According to r2SCAN, the point defect V_{O}[0] in Al2Ga3Y3O12 garnet (O-rich) has a ΔEf of 5.27 eV.
At the r2SCAN level, the point defect V_{Cu}[0] in CuBaP (space group Pnma, #62) (Cu-rich) shows a ΔEf of 1.34 eV.
According to r2SCAN, the point defect V_{O}[0] in pyrochlore lanthanum hafnate (O-rich) has a ΔEf of 6.88 eV.
According to r2SCAN, a neutral La vacancy in LiLa3Mg2Ag3As6 (space group Cm) (La-rich) has a ΔEf of 6.73 eV.
At the r2SCAN level, a neutral N vacancy in Mn3ScN4 (space group Pm-3m) (N-rich) shows a ΔEf of 0.68 eV.
At the r2SCAN level, a neutral Ti vacancy in Ti33Ge2Si13 (space group F222) (Ti-rich) shows a ΔEf of 0.18 eV.
According to r2SCAN, the point defect V_{Pd}[0] in Pd17LaSr6 (space group R3m, #160) (Pd-rich) has a ΔEf of 0.00 eV.
At the r2SCAN level, the point defect V_{O}[0] in Ta7Ni3O20 (space group Cmmm, #65) (O-rich) shows a ΔEf of 5.30 eV.
According to r2SCAN, the point defect V_{O}[0] in Hf2Sr3O7 (space group Cmc21, #36) (O-rich) has a ΔEf of 6.73 eV.
According to r²SCAN+U, the point defect V_{O}[0] in WAs2O7 (space group P1, #1) (O-rich) has a ΔEf of 0.83 eV.
According to r2SCAN, the point defect V_{N}[0] in InSi2N3 (space group Cmc21, #36) (N-rich) has a ΔEf of 3.17 eV.
At the r2SCAN level, the point defect V_{O}[0] in Ir6Ba3RbO19 (space group P21, #4) (O-rich) shows a ΔEf of 0.29 eV.
According to r2SCAN, the point defect V_{N}[0] in Zr31CrO15N33 (space group P1, #1) (N-rich) has a ΔEf of 0.59 eV.
At the r2SCAN level, the point defect V_{Al}[0] in Al16Mg10Ca7Te40 (space group R3, #146) (Al-rich) shows a ΔEf of 0.77 eV.
According to r²SCAN+rVV10, the point defect V_{N}[0] in AlIn2N3 (space group Imm2, #44) (N-rich) has a ΔEf of 1.63 eV.
According to r2SCAN, the point defect V_{Os}[0] in Cu3Os5Er8 (space group P4/mmm, #123) (Os-rich) has a ΔEf of 0.30 eV.
According to r2SCAN, the point defect V_{O}[0] in kotoite-type cadmium orthoborate (O-rich) has a ΔEf of 4.46 eV.
According to r2SCAN, a neutral O vacancy in WMoO6 (space group P3) (O-rich) has a ΔEf of 3.09 eV.
According to r2SCAN, the point defect V_{N}[0] in Zr3MgLi4N6 (space group Cm, #8) (N-rich) has a ΔEf of 4.16 eV.
At the r2SCAN level, the point defect V_{Ga}[0] in Ga3AgMg6 (space group P21/m, #11) (Ga-rich) shows a ΔEf of 0.32 eV.
At the r²SCAN+rVV10 level, the point defect V_{S}[0] in GaFe3Ba8S16 (space group Pm, #6) (S-rich) shows a ΔEf of -0.02 eV.
According to r²SCAN+rVV10, a neutral Te vacancy in KBiTe2 (space group R-3m) (Te-rich) has a ΔEf of 2.35 eV.
According to r²SCAN+rVV10, the point defect V_{Te}[0] in Zn2Ca4As2Te3 (space group P-3m1, #164) (Te-rich) has a ΔEf of 3.61 eV.
At the r2SCAN level, the point defect V_{Ni}[0] in PtNiTa (space group Ama2, #40) (Ni-rich) shows a ΔEf of 1.57 eV.
According to r2SCAN, the point defect V_{N}[0] in Y2LaN3 (space group P61, #169) (N-rich) has a ΔEf of 3.55 eV.
According to r2SCAN, the point defect V_{N}[0] in W4ScN6 (space group P-31m, #162) (N-rich) has a ΔEf of 1.34 eV.
At the r2SCAN level, the point defect V_{O}[0] in TaZrRa2O6 (space group Fm-3m, #225) (O-rich) shows a ΔEf of 7.14 eV.
According to r2SCAN, the point defect V_{O}[0] in Pa5Bi3K8O24 (space group P4/m, #83) (O-rich) has a ΔEf of 1.19 eV.
At the r2SCAN level, the point defect V_{Si}[0] in Si2As2H7 (space group P21/c, #14) (Si-rich) shows a ΔEf of 0.21 eV.
According to r2SCAN, the point defect V_{Te}[0] in Cr2O5Te (space group P-1, #2) (Te-rich) has a ΔEf of 2.44 eV.
According to r2SCAN, the point defect V_{N}[0] in Hf2LuN2 (space group R-3m, #166) (N-rich) has a ΔEf of 4.39 eV.
At the r2SCAN level, a neutral O vacancy in PbBe4TiO7 (space group P63mc) (O-rich) shows a ΔEf of 6.64 eV.